Simulation summary

According to GGA-PBEsol, polar orthorhombic (Pca21) ZrO2 with Y on 6.25% of the cation sites and compensating vacancies on 1.56% of the O sites ((001) film at 0% biaxial strain, one quasi-random Zr30Y2O63 cell, lowest unconstrained path found for polarization reversal in 32 formula units) (remark: not checked against measurements) has a ferroelectric switching energy barrier of 27.7 meV per formula unit.

At the optB88-vdW//rev-vdW-DF2 level, the reaction Sc(MeCp)3(g) + 3/2 [AlI3]2(g) + 3 H2(g) → Al3Sc(s) + 3 cyclo[C(CH2)CHCHCHCH](g) + 9 HI(g) (remark: this method missed its lab check, putting depositions too far uphill) shows a ΔE_elec of reaction of 15.78 eV, a reaction Gibbs energy at 200 °C with all gaseous species at partial pressures of 1 bar of 10.41 eV, a reaction Gibbs energy at 300 °C with all gaseous species at partial pressures of 1 bar of 9.46 eV and a reaction Gibbs energy at 400 °C with all gaseous species at partial pressures of 1 bar of 8.52 eV.

According to HSE06 ΔSCF, a Si atom (bonded to 3 O at 1.62 to 1.64 Å and 1 Si at 2.31 Å; 1.3 Å from the defect's centre; 2.1 Å into the amorphous SiO2 from the Si/SiO2 interface at the channel's upper face) at an O vacancy (charge 0; 2.5 Å into the amorphous SiO2 from the Si/SiO2 interface at the channel's upper face) in a stack of HfO2-on-SiO2 dielectric stack on the (110) surface of silicon (remark: atoms' shifts narrowly missed their lab check; one small model of the interface; the frozen core made Si's shifts 12% too large in test molecules) has a ΔE_B(Si 2p) relative to the same atom in the defect-free system of -0.58 eV.

According to transition-state theory on rev-vdW-DF2//r²SCAN+rVV10, the reaction [C2F3O2]* + MoO2Cl2 → Cl* + [C2F3O2]MoO2Cl at a full inhibitor layer of CF3COOH (bound by CF3COOH + OH* → C2O2F3* + H2O; 3.4 per nm²) on a-SiO2 (4.1 OH/nm²) (1.45 nm² cell, gas at 10 Pa) (remark: not checked against measurements; one patch of a glass that a learned potential made; the slab has a lower form; with estimated vibrations) has a log10 k_fwd (k_fwd in s⁻¹, adsorbed reactant) at 400 °C of -1.4.

At the rev-vdW-DF2 with HSE06 band edges level, a Te dopant on an As site (TeAs) in zincblende aluminum arsenide in F-43m (with the pure elements as reservoirs) (remark: not checked against measurements) shows an E_form (E_F at midgap) of 0.52 eV and a preferred defect charge q with the electron chemical potential at mid-gap of 1 e.

According to rev-vdW-DF2, SiIOH adsorbed on Si-terminated Mo5Si3(110) (remark: this method missed its lab check) has a ΔE_form (ref. H2O(g), SiH4(g), HI(g), H2(g)) of -2.70 eV.

According to ωB97M-V//ωB97X-D3(BJ), the gas-phase dissociative electron attachment e⁻ + Si(NCO)4 → Si(NCO)3⁻ + NCO (remark: not checked against measurements) has a 0 K thermochemical threshold energy of 2.43 eV.

At the r²SCAN + harmonic transition-state theory level, O vacancy near the amorphous HfO2/amorphous Al2O3 interface (1.9 Å into the amorphous Al2O3 from interface 1, total charge +1, reaction: H in the O vacancy → the vacancy + H on a nearby anion) (remark: one path at one site in one model; only H's modes are counted; no tunnelling; not checked against measurements) shows a k_H/k_D for the forward reaction at 125 °C of 2.0, a k_H/k_D for the forward reaction at 400 °C of 1.7, a k_H/k_D for the reverse reaction at 125 °C of 4.1 and a k_H/k_D for the reverse reaction at 400 °C of 2.5.

According to LC-ωPBE-D3(BJ)/SMD//B3LYP-D4 with no outer waters, the conversion of [Zr(OH)4(H2O)2] to [Zr(NH2O)(OH)3(H2O)2] in water with uptake of NH2OH and release of H2O (ligand, in any protonation state: hydroxylamine) (remark: not checked against measurements, and ωB97M-V/SMD's mean absolute error on binding constants is 8.1 log units) has a decadic logarithm of K_eq at 25 °C of 1.6.

At the HSE level, B on Si's site next to In on Si's site in diamond cubic Si in Fd-3m (charge -1, spin 1/2, about C3v symmetry, nucleus: Si with 4 Si at 2.36 to 2.39 Å, 3.54 Å from the atom with the most spin, mean of 3 alike) (remark: the isotropic part lacks core polarization) shows an eigenvalue of A(²⁹Si) closest to zero of -24.7 MHz, an intermediate-magnitude principal value of the ²⁹Si hyperfine tensor of -25.3 MHz and a silicon-29 hyperfine interaction along the principal axis of strongest coupling of -45.7 MHz.

According to rev-vdW-DF2, atomic Si adsorbed on Si-terminated IrSi(011) (axes b < a < c) (remark: this method missed its lab check) has a ΔE_f [SiH4(g)/H2(g) reference] of -0.73 eV.

According to PBEsol on HSE06 geometries, H in an interstitial position (H_i) in monoclinic zirconium oxide in P21/c (charge 0, spin 1/2, about C1 symmetry, nucleus: Zr with 7 O at 2.05 to 2.30 Å, 5.71 Å from the atom with the most spin) (remark: not checked against measurements; this charge is never the stable one) has a quadrupolar coupling constant of ⁹¹Zr of -24.6 MHz.

According to ωB97M-V//ωB97X-D3(BJ), the gas-phase dissociation Sn(tBu)(NMe2)⁺ → Sn(NMe2)⁺ + tBu (remark: not checked against measurements) has a reaction energy for dissociation at 0 K of 1.22 eV.

At the r²SCAN on r²SCAN+rVV10 geometries level, a Cl atom (in AlCl2; bonded to Al) of reacted AlCl3 (split into AlCl2 (on Ru) and Cl (on Al and Ru)) on clean RuAl(110) (coverage 1.00 per nm²) (remark: other products may be lower) shows a Bader charge on Cl in the ground state of -0.80 e, a net Bader charge of the core-ionized chlorine atom, core-hole charge included of -0.05 e and an adsorbate Bader electron gain in the core-hole state (overstates charge transfer) of 0.69.

At the r²SCAN-D4//ωB97X-D3(BJ) level, the ionizing collision of an electron with a free AlCl(OH) molecule producing Al(OH) + Cl⁺ + 2e (remark: not checked against measurements) shows a 0 K thermochemical threshold energy of 16.34 eV.

At the ωB97X-D3(BJ) level, gaseous ZnEt2(NCMe)⁻ (doublet, anion of: (acetonitrile)diethylzinc) (remark: the ion is at best metastable) shows a Hirshfeld charge on Zn of 0.40 e, a Hirshfeld charge per ethyl ligand of -0.42 e, a Hirshfeld charge on the acetonitrile ligand of -0.56 e, an unpaired spin population on zinc from Hirshfeld analysis of 0.05, a Hirshfeld spin population on each ethyl ligand of 0.01 and a Hirshfeld spin population on the acetonitrile ligand of 0.93.